formula, space group, system, functional, remark, result
rhombohedral Ga3AlPAs3, No. 160, -, GGA-PBEsol, -, lowest optical phonon frequency at Γ (imaginary shown as negative) 49.62 cm-1
trigonal In4NP3, No. 156, -, r²SCAN, -, lowest optical phonon frequency at Γ (imaginary shown as negative) 43.14 cm-1
trigonal GeSi2C2Sn, No. 156, -, r²SCAN, -, lowest optical phonon frequency at Γ (imaginary shown as negative) 98.03 cm-1
cubic ScAlF6, No. 225, with the lattice vectors of YAlF6, r2SCAN+D3(BJ), -, lowest optical phonon frequency at Γ (imaginary shown as negative) 114.5 cm-1; mean electronic dielectric constant ε_∞ 1.980; direction-averaged n(0) 1.407; birefringence n_∥ − n_⊥ relative to the optic axis 0.000
Y2BiO2, I4/mmm, +2.4% biaxial strain in the (100) plane, GGA-PBEsol, -, lowest optical phonon frequency at Γ (imaginary shown as negative) 53.71 cm-1
Nb5Pt, C2/m, -, r²SCAN, -, lowest optical phonon frequency at Γ (imaginary shown as negative) 104.9 cm-1
δ-Al3Ni2, P-3m1, -1% uniaxial strain along [11-20], MEAM (force field), -, lowest optical phonon frequency at Γ (imaginary shown as negative) 202.4 cm-1
cubic TiMn2Ga, No. 225, +1.2% isotropic strain within the (001) plane, r²SCAN, doubtful, lowest optical phonon frequency at Γ (imaginary shown as negative) 175.7 cm-1